SrMg$_{2}$Sb$_{2}$O$_{8}$ [R$\bar{3}$]
functional: mBEEF
hole conductivity effective mass (directional harmonic mean): 2.912 m₀

In$_{8}$B$_{2}$AsPSb$_{8}$ [C222]
functional: r²SCAN
mass per unit volume: 5.623 g cm⁻³
average distance from each atom to its closest neighbor: 2.634 angstrom
unit-cell parameter a: 6.135 angstrom
unit-cell edge length b: 31.70 angstrom
unit cell dimension c: 6.135 angstrom
B-site bond length averaged over the 4 nearest neighbours: 2.476 angstrom

magnesium orthovanadate [R$\bar{3}$m]
functional: HSE06
mean atomic volume: 11.1 Å3/atom

Y$_{4}$Sb$_{3}$Se [Pmm2]
functional: AM05
remark: doubtful: it includes the strain energy of another functional's geometry
formation enthalpy: -1.28 eV per atom

alpha-CO [P213], -1.2% uniaxial strain along [001]
functional: HSE06+D3
remark: doubtful: the cells may differ in a second way, such as a distortion that only some of them made, so their differences needn't come from the stated change
computed band gap: 7.86 eV

HgCd$_{3}$Se$_{3}$Te [P3m1], at the lattice parameters of HgZn$_{3}$Se$_{3}$Te
functional: r²SCAN
average distance from each atom to its closest neighbor: 2.537 angstrom
Cd-site bond length averaged over the 4 nearest neighbours: 2.536 angstrom

Ti$_{5}$Pt$_{3}$Ni$_{2}$Ge$_{5}$ [C2], under an applied pressure of 10 GPa
functional: evGW@r2SCAN
computed lowest direct band-gap energy E$_{dir}$: 1.236 eV

SrPb$_{5}$Te$_{6}$ [C2/m], biaxial ε$_{∥}$ = +1.5%, (001) plane
functional: MACE-MPA-0 (machine-learned potential)
mean atomic volume: 36.5 Å3/atom